Sb2SSeTe, atomically thin sheet, two layers, parallel, Te over S; PET-OMAD-S+D3(BJ) (machine-learned potential); interlayer binding energy of the bilayer 0.412 J/m^2
ordered In0.5Ga0.5Se, atomically thin sheet, two layers, parallel, Se over Ga; PBE+D3(BJ); interlayer binding energy of the bilayer 0.295 J/m^2
SbBiSeTe2, atomically thin sheet, two layers, turned 180°, Te over Te; PET-MAD-S 1.6+D3(BJ) (machine-learned potential); interlayer binding energy of the bilayer 0.189 J/m^2
InS, atomically thin sheet, two layers, parallel, S over S; PBE+D3(BJ); interlayer binding energy of the bilayer 0.179 J/m^2